free-standing (001) slab of polar orthorhombic (Pca21) Hf0.5Zr0.5O2 with 8 cation layers, bare slab with optimized in-plane lattice, c as the polar axis, Hf planes alternating with Zr planes, areas and positive/negative faces defined as cut | one-shot HSE06 on r2SCAN+rVV10 orbitals and geometries (remark: not checked against measurements; the film left that phase as it relaxed, and what it became depends on the search) | surface excess energy per unit area relative to the parent crystal, averaged over both sides: 0.846 J/m2 | energy measured from that of the bulk P21/c monoclinic structure: 241.3 meV per cation
free-standing (001) slab of polar orthorhombic (Pca21) HfO2 with 6 cation layers, polar axis along c, under +3% biaxial strain, clean surfaces labeled by the as-cut polarization | r2SCAN+rVV10 (remark: not checked against measurements; the film left that phase as it relaxed, and what it became depends on the search) | (E_slab − N·E_bulk)/(2A), with E_bulk at the same strain as the slab: 1.755 J/m2 | total energy referenced to the zero-strain bulk monoclinic phase (space group P21/c): 637.7 meV per cation | vacuum level of the positively polarized surface relative to the negatively polarized surface: 0.00 eV